| compound | symmetry | case | method | remark | defect formation energy [eV] |
|---|---|---|---|---|---|
| wurtzite MgO | P63mc | neutral Mg vacancy, 48-atom cell, O-rich | DFT-PBEsol | - | 3.54 |
| B1 lead monotelluride | - | neutral missing Te atom, 32-atom cell, Te-rich growth conditions | SevenNet-0 (machine-learned potential) | - | 1.28 |
| CdMnSSe | #160 | neutral missing Se atom, 32-atom supercell, elemental reference states | DFT-PBEsol | - | 2.28 |
| YTi2Ga4 | I4/mmm | neutral H interstitial, 28-atom cell, from the pure elements | r2SCAN+rVV10 | doubtful: it includes the strain energy of another functional's geometry | -0.26 |